Computed values

Task: estimate the PET-OMat-S+D3(BJ) (machine-learned potential) result for Te2Se [Pnnm].
Answer: relative energy vs. the R3m polymorph 69.17 meV per atom

Task: estimate the LDA result for rhombohedral boron monosulfide.
Answer: relative energy vs. the R3m polymorph -4.93 meV per atom

Q: What does PBEsol+U give for Zn2SSe [P-4m2]?
A: The relative energy vs. the R3m polymorph is -2.64 meV per atom.

Q: What does r²SCAN give for zinc-blende GeC [F-43m]?
A: The relative energy vs. the R3m polymorph is -0.72 meV per atom.

Q: What does PBEsol+D3(BJ) give for aluminum monotelluride [R-3m] (started as R-3m) (remark: doubtful: it includes the strain energy of another functional's geometry)?
A: The relative energy vs. the R3m polymorph is 4.20 meV per atom.

Q: What does PET-OMAD-S (machine-learned potential) give for aluminum monoselenide [Fm-3m] (remark: doubtful: it includes the strain energy of another functional's geometry)?
A: The relative energy vs. the R3m polymorph is 199.7 meV per atom.

Q: What does PET-MAD-S 1.6+D3(BJ) (machine-learned potential) give for NiAs-type MgTe [P63/mmc]?
A: The relative energy vs. the R3m polymorph is 25.93 meV per atom.

Task: estimate the HSE06+D3(BJ) result for gallium(II) sulfide [R-3m] (remark: doubtful: it includes the strain energy of another functional's geometry).
Answer: relative energy vs. the R3m polymorph 6.22 meV per atom

Q: What does CAM-B3LYP give for ZnMgS2 [P-4m2] (remark: doubtful: it includes the strain energy of another functional's geometry)?
A: The relative energy vs. the R3m polymorph is 3.71 meV per atom.

Task: estimate the MS2 result for InScS2 [P63/mmc] (remark: doubtful: it includes the strain energy of another functional's geometry).
Answer: relative energy vs. the R3m polymorph -12.76 meV per atom

Task: estimate the PBEsol result for CdZnTe2 [I-42d].
Answer: relative energy vs. the R3m polymorph -16.30 meV per atom

Q: What does LAK give for alpha-nickel(II) sulfide (remark: doubtful: it includes the strain energy of another functional's geometry)?
A: The relative energy vs. the R3m polymorph is 107.1 meV per atom.

Task: estimate the PBEsol result for Mg2STe [P3m1].
Answer: relative energy vs. the R3m polymorph -7.59 meV per atom

Task: estimate the PBEsol result for chalcopyrite AlGaAs2.
Answer: relative energy vs. the R3m polymorph 0.29 meV per atom

Q: What does vdW-DF-cx give for Ta2GaC [R-3m] (remark: doubtful: it includes the strain energy of another functional's geometry)?
A: The relative energy vs. the R3m polymorph is 97.24 meV per atom.

Task: estimate the GFN1-xTB (tight binding) result for GaAlP2 [P-4m2].
Answer: relative energy vs. the R3m polymorph -3.17 meV per atom

Task: estimate the r2SCAN+rVV10 result for germanium telluride [Pnma].
Answer: relative energy vs. the R3m polymorph 20.89 meV per atom

Q: What does r²SCAN give for SrCO3 [C2/m]?
A: The relative energy vs. the R3m polymorph is 9.65 meV per atom.

Q: What does r2SCAN+D3(BJ) give for monoclinic indium monoselenide?
A: The relative energy vs. the R3m polymorph is 18.49 meV per atom.

Q: What does OFR2 give for GaV2C [R-3m] (remark: doubtful: it includes the strain energy of another functional's geometry)?
A: The relative energy vs. the R3m polymorph is 59.54 meV per atom.